Calculated properties

Formula	Symmetry	Case	Theory	Net spin moment of the cell [μB]	Largest spin moment on one atom [μB]
wurtzite MgTe	P63mc	Re substituting for Mg, 1 in 24	r2SCAN	5	3.478